Simulation summary

We ran r²SCAN on Be1 Cu2 I4 [I-42m, tetragonal] and found that its E<sub>f</sub> is -0.53 eV per atom.
We ran AM05 on Hf1 S4 Sr2 [Pbam, orthorhombic] (remark: doubtful: it includes the strain energy of another functional's geometry) and found that its E<sub>f</sub> is -1.83 eV per atom.
We ran SevenNet-0 (machine-learned potential) on In3AlP3As [R3m] and found that its E<sub>f</sub> is -0.30 eV per atom.
We ran HSE06 on SiSn [P3m1] and found that its E<sub>f</sub> is 0.15 eV per atom.
We ran HSE06 on Cu1 Mo1 Pt2 [P4/mmm, tetragonal] and found that its E<sub>f</sub> is -0.33 eV per atom.
When Cd1 Sn3 Te4 [P4/mmm, tetragonal] is calculated with HSE06, the E<sub>f</sub> is -0.30 eV per atom.
We ran r²SCAN+D3(BJ) on scheelite-type YVO<sub>4</sub> [I4<sub>1</sub>/a, tetragonal] and found that its E<sub>f</sub> is -3.30 eV per atom.
When Br2 Hg1 [P3m1, trigonal] is calculated with optB88-vdW, the E<sub>f</sub> is -0.67 eV per atom. Experiment gives Br2 Hg1 (Cmc21) a formation enthalpy of -40.6 kcal/mol (298 K).